DFT results

According to rev-vdW-DF2, InIr2Zr (P4/mmm, tetragonal) has a density of states within about 0.4 eV of the Fermi level of 0.398 states/eV per atom.
According to GGA-PBEsol, a (100) slab of Sc4CNO2 (I4/mmm, tetragonal) (11.2 Å thick film) has a surface energy of 1.2 J/m2.
According to HSE, Sn2ZrHfS8 (I-4m2, tetragonal) has a calculated band gap of 1.9 eV.
According to HLE16, LiFeSi2O6 (C2/c) (remark: not the ground state) has a net moment of 0.5 μB/atom.
According to HISS, a (010) slab of AuSr2N (P21/m, monoclinic) (7.8 Å thick film) has an ionization energy of 2.8 eV.
At the WC level, a neutral silicon vacancy defect (Vac_Si) (next to 2 Si and 2 Te) in a sheet of Si2Te (Si-rich limit, 24-atom supercell) (remark: doubtful: it includes the strain energy of another functional's geometry) shows a defect formation energy of 0.8 eV.
At the HSE level, a (100) slab of Ga3NiSr (I4mm, tetragonal) (8.5 Å thick film) shows a density of states within about 0.2 eV of the Fermi level of 0.456 states/eV per atom.
At the GGA-PBEsol level, La3Cu4P4O2 (I4/mmm) shows a density of states within about 0.4 eV of the Fermi level of 0.271 states/eV per atom.
At the GGA-PBEsol level, ZnIrSr2 (R3m, rhombohedral) shows an energy of formation of -0.3 eV/atom.
At the PET-MAD-S 1.6 (machine-learned potential) level, the (101) surface of Mg4ZnIn5 (P4/mmm) (9.4 Å film) shows a surface energy of 0.6 J/m2.
According to r²SCAN, Ag2Y2Te3S (Cm, monoclinic) has an energy of formation of -1.2 eV/atom.
At the SCAN level, a neutral tungsten vacancy defect (Vac_W) in WSSe (Pnma, orthorhombic) (24-atom cell, chemical potentials of the pure elements) (remark: doubtful: it includes the strain energy of another functional's geometry) shows a defect formation energy of 5.0 eV.
At the mBEEF level, an isolated sheet of Nb2SnPtS8 (Pm, monoclinic) (1 monolayer) shows a density of states within about 0.2 eV of the Fermi level of 0.334 states/eV per atom.
At the BLYP level, a (110) slab of NiIrSi (F-43m, cubic) (7.7 Å thick film) shows a density of states within about 0.2 eV of the Fermi level of 0.635 states/eV per atom.
At the HSE level, Pb2Na2S3 (C2/m, monoclinic) shows a bulk modulus of 25 GPa.
According to HSE, Sn substituting for Ge in MgAu6Ge (P4/mmm) (1 in 4) has a density of states within about 0.4 eV of the Fermi level of 0.289 states/eV per atom.
At the HSE level, a substitutional lutetium impurity at the scandium site (Lu_Sc) in NiRuSc2 (Fm-3m, cubic) (substitution level 1/16) (remark: doubtful: it includes the strain energy of another functional's geometry) shows a substitution energy of 0.4 eV.
According to HSE, the (110) surface of LaPtGeSi (P21/m) (9.0 Å film) has a calculated band gap of 0.0 eV.
At the MACE-MPA-0 (machine-learned potential) level, a neutral niobium vacancy defect (Vac_Nb) (site 1 of 2) in TiNb2Hf2C5 (R3m, rhombohedral) (40-atom cell, chemical potentials of the pure elements) shows a defect formation energy of 6.5 eV.
According to r²SCAN, a neutral chromium vacancy defect (Vac_Cr) in manganese thiochromite (MnCr2S4) (P-1, triclinic) (28-atom cell, chemical potentials of the pure elements) (remark: doubtful: it includes the strain energy of another functional's geometry) has a defect formation energy of 3.3 eV.
At the HSE level, a substitutional lutetium impurity at the indium site (Lu_In) in delafossite silver indium oxide (substitution level 1/7) (remark: doubtful: it includes the strain energy of another functional's geometry) shows a substitution energy of -4.8 eV.
According to HISS+SOC, a substitutional silicon impurity at the oxygen site (Si_O) in scheelite zirconium germanate (Si doping level: 12.5%) has a calculated widest gap near the Fermi level of 3.631 eV and a calculated gap between filled and empty levels of 3.631 eV.
According to TPSS, a neutral Sn vacancy in LiSnAs (R-3m) (24-atom cell, from the pure elements) (remark: doubtful) has a defect formation energy of 1.5 eV.
At the r2SCAN+D3(BJ) level, a (001) slab of SnSr2 (Pnma, orthorhombic) (20.0 Å thick film) shows an electron affinity of 2.2 eV.